We ran r2SCAN+rVV10 on a substrate-free Hf₀.₅Zr₀.₅O₂ film with a thickness of 8 cation layers, cut parallel to the (101) plane of the polar Pca21 crystal (c as the polar axis, Hf layers alternating with Zr layers, each surface carrying 3 adsorbed HF per 37 Å²) (remark: not checked against measurements; includes the effect of the field from its faces' net charge; it may have no barrier to the lower form; only metastable) and found that its excess energy per surface area (mean of both faces, relative to the crystal and free HF at 0 K) is -0.611 J/m², its energy relative to the bulk monoclinic (P21/c) phase and free HF at 0 K is -136.8 meV per cation and its energy above the lowest structure found for this film is 100 meV per cation.